transition-state theory on r2SCAN+rVV10 (no better than guessing on published processes) predicts that the initial uptake of tetrakis(dimethylamido)hafnium after the inhibitor (dimethylamino)trimethylsilane (100 Pa; a full layer wherever it stays) on clean C54-TiSi2(001) relative to a-HfO2 with a surface coverage of 6.7 OH nm⁻² (precursor partial pressure 10 Pa) (remark: this method missed its lab check on sticking probabilities; first steps on ideal surfaces, not a film's selectivity; one patch of a glass that a learned potential made; the limits are for a further step that takes 1 s or no time; the slab has a lower form; this approach missed its lab check on selectivity; uptake on HfO2 is rough; uptake on TiSi2(001) is rough) has a lower bound on log₁₀(r_TiSi2(001)/r_HfO2) at 150 °C of -11.4, a lower bound on log₁₀(r_TiSi2(001)/r_HfO2) at 250 °C of -9.1, a log10 of the TiSi2(001)/HfO2 uptake rate ratio, upper limit, at 150 °C of 1.6 and a log10 of the TiSi2(001)/HfO2 uptake rate ratio, upper limit, at 250 °C of 1.5.